First-principles data

- HfZr₄Ag in P4/mmm: r2SCAN plasma frequency 3.79 eV, Fermi velocity vF (rms) 3.27 ×10⁵ m/s, interconnect figure of merit ρλ 12.5 ×10⁻¹⁶ Ω m², smallest principal plasma frequency 2.68 eV, max. plasma freq. 4.24 eV, resistivity–mean free path product along the best axis 9.84 ×10⁻¹⁶ Ω m²
- DyCuIn in P6̄2m: r2SCAN plasma frequency 3.63 eV, Fermi velocity vF (rms) 5.32 ×10⁵ m/s, interconnect figure of merit ρλ 20.4 ×10⁻¹⁶ Ω m², smallest principal plasma frequency 2.43 eV, max. plasma freq. 5.27 eV, resistivity–mean free path product along the best axis 10.3 ×10⁻¹⁶ Ω m²
- La2RhIr3 in R-3m: r2SCAN plasma frequency 2.76 eV, Fermi velocity vF (rms) 4.01 ×10⁵ m/s, interconnect figure of merit ρλ 26.7 ×10⁻¹⁶ Ω m², smallest principal plasma frequency 2.71 eV, max. plasma freq. 2.78 eV, resistivity–mean free path product along the best axis 26.5 ×10⁻¹⁶ Ω m²
- Sr₂Ag₄In₃ in Cmce: r2SCAN plasma frequency 4.17 eV, Fermi velocity vF (rms) 6.47 ×10⁵ m/s, interconnect figure of merit ρλ 19.5 ×10⁻¹⁶ Ω m², smallest principal plasma frequency 3.99 eV, max. plasma freq. 4.37 eV, resistivity–mean free path product along the best axis 17.7 ×10⁻¹⁶ Ω m²
- FeRh6Pt in P-6m2: r2SCAN plasma frequency 4.19 eV, Fermi velocity vF (rms) 2.92 ×10⁵ m/s, interconnect figure of merit ρλ 9.03 ×10⁻¹⁶ Ω m², smallest principal plasma frequency 3.85 eV, max. plasma freq. 4.81 eV, resistivity–mean free path product along the best axis 6.23 ×10⁻¹⁶ Ω m²
- Mg₂Ir₂In in Immm: r2SCAN plasma frequency 3.93 eV, Fermi velocity vF (rms) 5.88 ×10⁵ m/s, interconnect figure of merit ρλ 21.0 ×10⁻¹⁶ Ω m², smallest principal plasma frequency 2.49 eV, max. plasma freq. 5.12 eV, resistivity–mean free path product along the best axis 15.3 ×10⁻¹⁶ Ω m²
- MgTi₄AlN₂ in P6̄m2: r2SCAN plasma frequency 2.44 eV, Fermi velocity vF (rms) 2.60 ×10⁵ m/s, interconnect figure of merit ρλ 23.9 ×10⁻¹⁶ Ω m², smallest principal plasma frequency 1.41 eV, max. plasma freq. 2.82 eV, resistivity–mean free path product along the best axis 18.8 ×10⁻¹⁶ Ω m²
- CaPd₂Bi in Pmmn: r2SCAN plasma frequency 3.99 eV, Fermi velocity vF (rms) 5.27 ×10⁵ m/s, interconnect figure of merit ρλ 17.5 ×10⁻¹⁶ Ω m², smallest principal plasma frequency 2.96 eV, max. plasma freq. 4.78 eV, resistivity–mean free path product along the best axis 12.9 ×10⁻¹⁶ Ω m²
- Sc₂Pt₃ in Fdd2: r2SCAN plasma frequency 2.54 eV, Fermi velocity vF (rms) 3.34 ×10⁵ m/s, interconnect figure of merit ρλ 27.1 ×10⁻¹⁶ Ω m², smallest principal plasma frequency 2.42 eV, max. plasma freq. 2.75 eV, resistivity–mean free path product along the best axis 23.1 ×10⁻¹⁶ Ω m²
- Ag₄Au₈Ga in Pmm2: r2SCAN plasma frequency 5.41 eV, Fermi velocity vF (rms) 8.96 ×10⁵ m/s, interconnect figure of merit ρλ 16.4 ×10⁻¹⁶ Ω m², smallest principal plasma frequency 4.86 eV, max. plasma freq. 5.77 eV, resistivity–mean free path product along the best axis 14.9 ×10⁻¹⁶ Ω m²
- CoMn₂RuN₄ in P1: r2SCAN plasma frequency 1.83 eV, Fermi velocity vF (rms) 1.77 ×10⁵ m/s, interconnect figure of merit ρλ 28.0 ×10⁻¹⁶ Ω m², smallest principal plasma frequency 1.37 eV, max. plasma freq. 2.16 eV, resistivity–mean free path product along the best axis 20.9 ×10⁻¹⁶ Ω m²
- CaYAgGe in F4̄3m: r2SCAN plasma frequency 3.79 eV, Fermi velocity vF (rms) 6.04 ×10⁵ m/s, interconnect figure of merit ρλ 22.5 ×10⁻¹⁶ Ω m²
- Ca₆Pd₂O in P2₁/c: r2SCAN plasma frequency 2.04 eV, Fermi velocity vF (rms) 3.35 ×10⁵ m/s, interconnect figure of merit ρλ 43.3 ×10⁻¹⁶ Ω m², smallest principal plasma frequency 1.72 eV, max. plasma freq. 2.36 eV, resistivity–mean free path product along the best axis 33.5 ×10⁻¹⁶ Ω m²
- La2Fe3Al9 in C2/c: r2SCAN plasma frequency 2.00 eV, Fermi velocity vF (rms) 2.33 ×10⁵ m/s, interconnect figure of merit ρλ 31.9 ×10⁻¹⁶ Ω m², smallest principal plasma frequency 1.62 eV, max. plasma freq. 2.25 eV, resistivity–mean free path product along the best axis 27.2 ×10⁻¹⁶ Ω m²
- PtGe4 in P4/nbm: r2SCAN plasma frequency 5.43 eV, Fermi velocity vF (rms) 7.06 ×10⁵ m/s, interconnect figure of merit ρλ 12.9 ×10⁻¹⁶ Ω m², smallest principal plasma frequency 5.31 eV, max. plasma freq. 5.64 eV, resistivity–mean free path product along the best axis 11.7 ×10⁻¹⁶ Ω m²
- La₃RhAu in Cmcm: r2SCAN plasma frequency 2.73 eV, Fermi velocity vF (rms) 3.14 ×10⁵ m/s, interconnect figure of merit ρλ 22.2 ×10⁻¹⁶ Ω m², smallest principal plasma frequency 2.57 eV, max. plasma freq. 2.93 eV, resistivity–mean free path product along the best axis 20.0 ×10⁻¹⁶ Ω m²